Crystal & Symmetry & System & Functional & Remark & Result & expt. \\
\hline
La2Ru & Pnma, orthorhombic & - & r2SCAN & - & shear modulus 18 GPa; Young's modulus 47 GPa & - \\
Zr2Mn3Ni & P63/mmc, hexagonal & - & r2SCAN & - & magnetic moment 1.3 μB per atom & - \\
BaPt2As2 & P-1, triclinic & non-spin-polarized & r2SCAN & - & density 10.33 g/cm³; cohesive energy 4.69 eV/atom; states at Fermi level 0.435 per eV per atom & - \\
Co2RhS4 & Imma, orthorhombic & - & HSE06 & - & computed band gap 1.5 eV & - \\
MgHg4Te5 & I-4m2, tetragonal & - & r2SCAN+rVV10 & - & formation energy -0.3 eV per atom & - \\
Zr4MoC4 & I4/m, tetragonal & - & r2SCAN & - & shear modulus 141 GPa; Young's modulus 344 GPa & - \\
Ba2H3Br & P-3m1, trigonal & - & r2SCAN & - & shear modulus 18 GPa; Young's modulus 46 GPa & - \\
CoScTe(111) & F-43m, cubic & non-spin-polarized & r2SCAN & may be polar & surface energy 1.4 J/m² & - \\
CrAl3 & I4/mmm, tetragonal & - & the RPA on formation and cohesion (on r2SCAN's orbitals) & - & cohesive energy by the RPA 3.49 eV per atom; formation energy by the RPA -0.171 eV per atom & CrAl3 (phase not stated): formation enthalpy = -12 kcal/mol (298 K) \\
CuBe4Al & F-43m, cubic & - & the RPA on formation and cohesion (on r2SCAN's orbitals) & - & cohesive energy by the RPA 3.28 eV per atom; formation energy by the RPA -0.072 eV per atom & - \\
Ag3Au3In(0001) & P63/m, hexagonal & - & r2SCAN & - & work function 4.7 eV & - \\
D022 TaAl3 & I4/mmm & (001) surface & r2SCAN & - & surface energy 2.2 J/m² & - \\
Ti2Ni2In & P42/mnm, tetragonal & - & r2SCAN+rVV10 & - & density 7.47 g/cm³; energy above competing phases -69 meV/atom; cohesive energy 4.89 eV/atom; states at Fermi level 0.63 per eV per atom & - \\
RhPt3(213) & I4/mmm, tetragonal & - & r2SCAN & - & surface energy 2.0 J/m² & - \\
V6W3Mo & P21/m, monoclinic & - & r2SCAN & - & formation energy -0.1 eV per atom & - \\
Sc3Cu2Ga(12-34) & P-3m1, trigonal & - & r2SCAN & - & work function 3.5 eV & - \\
scheelite-type CaMoO4 & I41/a & - & r2SCAN+rVV10 & - & shear modulus 42.6 GPa; Young's modulus 110 GPa & shear modulus = 39.9 GPa (powellite, single crystal, 298 K, isotropic average), Young's modulus = 103 GPa \\
Sr2Mg3H10(20-1) & C2/m, monoclinic & - & r2SCAN & - & surface energy 0.6 J/m² & - \\
Cr3Ir7 & C2/m, monoclinic & - & r2SCAN & - & density 18.07 g/cm³; energy above competing phases 9 meV/atom; cohesive energy 6.27 eV/atom; states at Fermi level 0.64 per eV per atom & - \\
Ti8O13(205) & C2/m, monoclinic & - & r2SCAN & - & surface energy 0.9 J/m² & - \\
Sb3O4F & P21/c & - & HSE06 & - & computed band gap 4.0 eV & - \\
VFeCo4Ga2 & P4/mmm, tetragonal & - & r2SCAN & - & shear modulus 103 GPa; Young's modulus 263 GPa & - \\
W3MnB3 & Cmcm, orthorhombic & - & r2SCAN & - & formation energy -0.4 eV per atom & - \\
Pb7GeTe8 & Fm-3m, cubic & - & r2SCAN+rVV10 & - & shear modulus 29 GPa; Young's modulus 72 GPa & - \\
LaPdAl3 & I4mm & - & r2SCAN & - & computed band gap 0.0 eV & - \\
Ba3Br4Cl2 & P1, triclinic & - & r2SCAN & - & volume 33 Å³ per atom & - \\
RaBiO2Br & Cmcm, orthorhombic & - & r2SCAN+rVV10 & - & bulk modulus 41 GPa & - \\
Ta3B2 & P4/mbm, tetragonal & - & r2SCAN & - & formation energy -0.7 eV per atom & - \\
K2Sn2S5 & C2/c, monoclinic & - & G₀W₀@r2SCAN & - & computed excess of the least direct gap over the band gap by G0W0, before the exciton 0.21 eV & - \\
AuAl & Pnma & - & r2SCAN & - & formation energy -0.4 eV per atom & AuAl (β): formation enthalpy = -77.4 kJ/mol \\
brucite (Mg(OH)2) & - & scheme: MBD-FI, parts: layers & HSE06+MBD-FI (on r2SCAN+rVV10's structures) & - & exfoliation energy in HSE06+MBD-FI 32.9 meV/Å² & - \\
Ni2SnGe & Pbcm, orthorhombic & - & r2SCAN & - & magnetic moment 0.0 μB per atom & - \\